Simulation summary

aqueous cleavage of the Si-O bond of Si(OH)2-O in the ring Si(OH)2O(Si(OH)2O)2 (a cluster model of strained SiO2) by F⁻, 3 further explicit waters, etchant at 1 mol/L, associative path
functional: ωB97M-V/SMD//B3LYP-D4
remark: this method missed its lab check
electronic energy of the entrance-channel complex relative to the separated-reactant asymptote: -96.2 kJ mol⁻¹
electronic energy of the Si–F bond-forming first transition state with respect to the separated reactants: -69.6 kJ mol⁻¹
electronic energy of the intermediate adduct with respect to the isolated reactants: -94.2 kJ mol⁻¹
E_el(TS2, Si–O cleavage) − E_el(separated reactants): -54.3 kJ mol⁻¹
electronic energy of the product complex relative to the isolated reactants: -72.5 kJ mol⁻¹

amorphous phase of In-Ga-Zn-O with 4:1:1 cation stoichiometry, O atom (bonded to 3 In and 1 Ga; 3.19 Å from the defect) at an O vacancy (charge +2; the missing O was bonded to 2 In, 1 Ga and 1 Zn; nearest metals Ga at 2.3 Å, In at 2.3 Å, In at 2.5 Å, Zn at 2.7 Å and In at 3.6 Å)
functional: r2SCAN
remark: such values missed their lab check; a learned potential made the glass; includes a lasting rearrangement of the glass
¹⁷O quadrupolar coupling constant C_Q: 3.86 MHz
quadrupolar asymmetry: 0.48

NiAl in Pm-3m, Al-site Fe (Fe_{Al}), rich limits set by the pure elements or spontaneous vacancies, ignoring other compounds
functional: RPBE on r2SCAN geometries
remark: not checked against measurements
defect formation energy of dissolved Fe, Ni-rich chemical potentials, bulk Fe reference: 0.08 eV
defect formation energy of dissolved Fe, Al-rich chemical potentials, bulk Fe reference: 1.12 eV

reaction dmap* → CH3N(CH3)CH2C(CH3)O* + H* on Ni/Si-terminated NiSi(111), dmap: 1-dimethylamino-2-propoxide
functional: harmonic transition-state theory on optB88-vdW//rev-vdW-DF2
remark: the same calculation in rev-vdW-DF2 missed its lab check on barriers
log₁₀ of the forward rate constant k_f (s⁻¹) at 200 °C: -1.9
log₁₀ of the forward rate constant k_f (s⁻¹) at 300 °C: 0.6
log₁₀ of the forward rate constant k_f (s⁻¹) at 400 °C: 2.5
log10 of the reverse rate coefficient in s⁻¹ per surface site at 300 °C, for unit coverages of the reacting species: -2.2

cyclo[CH2CH2CH2CH2CH2CH2]* on Ir(111)
functional: RPBE//rev-vdW-DF2
remark: the same calculation in rev-vdW-DF2 missed its lab check
adsorbate binding energy (negative = attractive): 0.43 eV
formation energy (reference species: CH4(g), H2(g)): 5.15 eV

methylated amorphous SiO2 with 2.8 Si-CH3/nm² and 1.4 OH/nm² (model of SiOCH), bis(ethylcyclopentadienyl)ruthenium adsorbed on a full inhibitor layer of 1,3-diisopropylimidazol-2-ylidene (bound by IiPr + H* → C9H17N2*; 0.7 per nm²), 1.45 nm² cell
functional: HSE06-D3(BJ)//r2SCAN+rVV10
remark: not checked against measurements; one patch of a glass that a learned potential made; the slab may have a lower form
energy of molecular adsorption, with negative values meaning bound: -0.89 eV

(11-20) 180° domain wall in wurtzite Al0.333Ga0.667N, the armchair inversion boundary, one random arrangement of 240 sites
functional: r2SCAN on r2SCAN+rVV10 geometries
remark: not checked against measurements
σ_DW: 351 mJ/m²
mean areal energy barrier for flat-wall motion over one step: 343 mJ/m²

the reaction Co(tmeda)Cl2* + AlH(CH3)2* → Co(tmeda)Cl* + AlH(CH3)2Cl* on Al/Co-terminated CoAl(110), tmeda: tetramethylethylenediamine
functional: optB88-vdW//rev-vdW-DF2
remark: this method puts whole depositions too far uphill
reaction energy relative to isolated adsorbed species, without coadsorbate interactions: -0.45 eV

pristine Ru(0001), C atom (in C5H4; bonded to H and 2 C, and to Ru of the surface; C-C 1.47 to 1.48 Å, C-surface Ru 2.10 Å; one of 2 alike) of the adsorbed product of the step C5H5* → C5H4* + H* (earlier: Cp is adsorbed alone), coverage 0.99 per nm²
functional: PBEsol ΔSCF on r2SCAN+rVV10 geometries
remark: not checked against measurements; the product may have lower forms
core-level C 1s binding-energy shift (relative to C bonded to H and 2 C in gaseous CpH, 1.35 and 1.46 Å from its heavy neighbours, after adding the adsorbate-free surface's work function): -1.45 eV

RbCu4Se3 in P4/mmm, r2SCAN structure
functional: r2SCAN
average Fermi velocity: 3.32 ×10⁵ m/s

electron-attachment-induced cleavage of vapor-phase SeOF4 into neutral SeF4 and the atomic oxygen anion
functional: CCSD(T)//ωB97X-D3(BJ)
remark: not checked against measurements
0 K thermochemical threshold energy: 0.60 eV

hydroxylated α-Al2O3(0001), with 15.3 bridging OH per nm², band of the symmetric Mo-F stretch of F bonded to Mo (mixed with the Al-O stretch of OH bonded to two Al; bend of OH bonded to two Al; one mode per cell) at the reacting site after the step O-H* + MoF6 → O-MoF5* + HF, 1.4 nm² cell
functional: rev-vdW-DF2
remark: such values missed their lab check in r2SCAN+rVV10; the product may have lower forms
band position (harmonic approximation): 674 1/cm

gas-phase dissociation BH(OtBu) → B(OtBu) + H
functional: r2SCAN-D4//ωB97X-D3(BJ)
remark: not checked against measurements
bond dissociation energy D_0: 2.58 eV

polar orthorhombic (Pca21) HfO2 with Sr on 3.12% of the cation sites and compensating vacancies on 1.56% of the O sites, (111) film at +1% biaxial strain, one quasi-random Hf31SrO63 cell, uniform polarization reversal with oxygen crossing the cation planes, through Pbcm
functional: r2SCAN+rVV10
remark: not checked against measurements
ferroelectric switching barrier: 165.4 meV per formula unit
reaction energy of polarization switching, E_final − E_initial, without dopant rearrangement: 0.1 meV per formula unit
c-axis spontaneous polarization, half the polarization change on switching: 67.4 μC cm⁻²
out-of-plane spontaneous polarization: 38.8 μC cm⁻²

amorphous InGaZnO4, O atom (bonded to 1 In, 1 Ga and 1 Zn; 2.80 Å from the defect) at interstitial H (charge -1; as H on metal; nearest metals Zn at 1.6 Å, Zn at 1.7 Å, Ga at 2.5 Å, Ga at 2.8 Å and In at 3.5 Å)
functional: r2SCAN
remark: such values missed their lab check; a learned potential made the glass; usually not the lowest form at this charge; includes a lasting rearrangement of the glass
¹⁷O quadrupolar coupling constant C_Q: 4.74 MHz
quadrupolar asymmetry: 0.64

ZnO, Zn-site Rh (Rh_{Zn}), net spin 1 μB at charge +2 and 2 μB at charge +1
functional: r2SCAN
remark: such values missed their lab check
effective vibrational energy ħΩ of the charge +2 state along the +2/+1 configuration coordinate: 27 meV
relaxation energy in charge state +1, from the equilibrium geometry of charge state +2: 0.81 eV
Huang-Rhys parameter for charge state +1, from the relaxed geometry of charge state +2: 24
effective vibrational energy ħΩ of the charge +1 state along the +2/+1 configuration coordinate: 29 meV